Calculated properties

We ran HSE06 (partly with r2SCAN force constants) + T-matrix and Boltzmann transport on Fe on C's site in 4H-SiC in P63mc (4H polytype, quasi-cubic (k) C site, charge +1, 1 unpaired electron, Fe relaxed off the site, like an interstitial beside a vacancy, no free-carrier scattering, 1e20 defects/cm³, averaged over directions) (remark: the same calculation in r2SCAN missed its lab check on dopants that give free carriers; the defect's scattering is probably a little low; leaves out scattering by the defect's spin or reorientation; may not be converged in the phonon mesh; from a small supercell, whose images affect the defect strongly) and found that its reduction of the lattice thermal conductivity at 300 K is 67 % and its added thermal resistivity at 300 K is 4.3 m K/kW.